Calculated properties

TiVAl$_4$B$_{12}$ [P6mm] by isotropic Eliashberg theory in r²SCAN → r2SCAN superconducting transition temperature from isotropic Eliashberg theory 6.3 K
Na$_3$PdH$_5$ [P4/mbm] by HSE06 → calculated direct gap E$_g$^dir 3.40 eV
La$_3$As$_2$Se [Immm] by r²SCAN+rVV10 → volume 29.0 Å³/atom
Cd$_3$BeTe$_4$ [I$\bar{4}$2m], carriers: electrons by PBEsol, with HSE06's band energies → μ$_n$ from full matrix elements, maximum over axes 970 cm² V⁻¹ s⁻¹, ab-plane electron mobility μ$_e$ for tetragonal, trigonal or hexagonal symmetry 970 cm² V⁻¹ s⁻¹, μ$_e$ ∥ c in a uniaxial crystal 890 cm² V⁻¹ s⁻¹, electron mobility weighted by the density-of-states effective mass to the power 3/2 42 cm² V⁻¹ s⁻¹, electron transport lifetime τ$_{tr}$ 72 fs, magnitude of the thermoelectric power α for electron doping of 10¹⁸ cm⁻³ within that model 220 μV K⁻¹